formula; symmetry; theory; bulk modulus [GPa]
Cd6ZnSeTe6; Cm; PET-OMAD-S (machine-learned potential); 42